3C-SiC (F-43m), W on C's site, charge +4, W relaxed off the site, like an interstitial beside a vacancy, no free-carrier scattering, 1e20 defects/cm³ by r2SCAN + T-matrix and Boltzmann transport (remark: this method missed its lab check on dopants that give free carriers; the defect's scattering is probably a little low; may not be converged in the phonon mesh) => lattice thermal conductivity at 200 K 125 W/(m K), lattice thermal conductivity at 400 K 91.1 W/(m K), lattice thermal conductivity at 600 K 73.9 W/(m K)